Crystal; Space group; System; Functional; Result
LaAgCdSb₂; P3m1, #156; +4.5% shear, axes [112̄0] and [11̄00]; DD-r2SCANH; theoretical VBM–CBM gap 0.59 eV
RbGeO₆I; P312, #149; -; MS0; heat of formation -1.25 eV/atom
BaS; P6₃/mmc, #194; -; DFT-PBEsol; "elastic tensor component C33 102.4 GPa; elastic tensor component C44 26.77 GPa; Poisson's ratio (Voigt–Reuss–Hill average) 0.280; polycrystalline longitudinal elastic wave velocity v_l 4.097 km s⁻¹; polycrystalline shear wave velocity 2.265 km s⁻¹; Debye temperature from elastic constants 238.9 K"
TaRuNiAl; P4mm, #99; -; AM05; "DOS near E_F (about ±0.2 eV) 0.832 states/eV per atom; ⟨v_F⟩ 3.427 10⁵ m/s"